According to r2SCAN, an In atom (bonded to 6 O and 1 H; to 6 O without the defect; 1.98 Å from the defect) at interstitial H (charge -1; as H on metal; nearest metals Zn at 1.8 Å, In at 2.0 Å, Zn at 2.1 Å, Ga at 3.1 Å and Ga at 3.4 Å) in a-InGaZnO4 obtained at a quenching rate of 3 K ps⁻¹ (remark: such values missed their lab check, which had only other elements; a learned potential made the glass; usually not the lowest form at this charge; includes a lasting rearrangement of the glass; the sign means little, as η is near 1) has a quadrupole coupling C_Q of ¹¹⁵In of -141 MHz and a field-gradient asymmetry η of 0.94.